Calculated properties

Cu2As2O7 (space group C2/m) by a test of r2SCAN+U's magnetic order (no splitting calculated) (remark: not an altermagnet) => average altermagnetic splitting ⟨ΔE⟩ from HSE06 0.000 eV